We ran HSE (33% exact exchange) defect energies with mass action on Li-doped CuGaSe₂ (10^17.2 cm⁻³) grown at 915 °C with an anion share of 1 and a Cu share of 1 and found that its log10 of the compensating charge per cm³ is 17.64 and its supersaturation is -1.02 eV.
We ran r2SCAN on RbNaCO₃ (No. 194) and found that its magnetic moment is 0.00 μB/atom.
When Cr₂BeB₂ (No. 127) is calculated with PBE, the formation energy is -0.42 eV/atom.
We ran PET-MAD corrected by r²SCAN, by classical dynamics on Pb₈Zn₃F₂₂ (No. 14) and found that its activation energy of F's diffusion in the perfect crystal, in dynamics under a potential corrected by DFT is 0.37 eV, its log10 of F's tracer diffusion coefficient (or its upper limit) at 800 K in the perfect crystal, in dynamics under a potential corrected by DFT is -5.55 cm²/s and its log ionic conductivity of F (or its upper limit) at 800 K in the perfect crystal is -0.24 log₁₀ of S/cm.
We ran VASP (PBEsol) on ZnTe with dopant densities of 10^16.3 cm⁻³ for Li and 10^20.7 cm⁻³ for S after growth at 770 °C with anion share 0.96 (remark: in holes, at the solubility limit) and found that its log10 of the doping limit per cm³ is 20.19.
We ran r2SCAN on the (01-11) surface plane of Cu₂Ga₂Al (No. 164) and found that its work function is 4.32 eV.
We ran r²SCAN (on a learned potential's structures, which DFT didn't relax again where its forces were small, with any size correction from that potential's own relaxations) on Ca₃AsN (No. 204) (ion: Ca, by: vacancy, directions: 1) and found that its migration barrier for Ca by vacancies is 0.45 eV.
We ran r2SCAN on CsNaPd4As4 (Pmc21) and found that its magnetic moment is 0.00 μB/atom.
When NpP (No. 225) is calculated with r2SCAN, the formation energy is -1.49 eV/atom.
We ran r2SCAN on rock-salt HfC (Fm-3m) and found that its density is 12.66 g/cm³, its cohesive energy is 8.07 eV/atom and its states at Fermi level is 0.12 per eV per atom. In experiments on HfC (Fm-3m), the density is 12.3 g/cm³ (cubic, 293 K) and the cohesive energy is 8.05 eV per atom (cubic, atomization energy from thermochemical data at 298 K).
We ran r2SCAN on GaAlO₃ (No. 148) and found that its magnetic moment is 0.00 μB/atom.
When ThPtInGe₂ (No. 107) is calculated with r²SCAN+rVV10, the volume is 21.2 Å³/atom.
We ran r2SCAN on Na₂BaZnV₂O₈ (No. 164) and found that its density is 4.19 g/cm³, its energy above competing phases is 0 meV/atom and its cohesive energy is 5.25 eV/atom.
When K₂CuNbSe₄ (No. 70) is calculated with r²SCAN+rVV10, the formation energy is -1.09 eV/atom.
We ran r2SCAN on NaAlF₄ (No. 5) and found that its formation energy is -3.58 eV/atom.
When germanium–silicon with 30% silicon content, grown at 700 °C and doped with gallium to 10^20.35 atoms/cm³ is calculated with VASP (PBEsol with hybrid band edges) (remark: in holes, at the solubility limit), the log10 of the doping limit per cm³ is 20.19.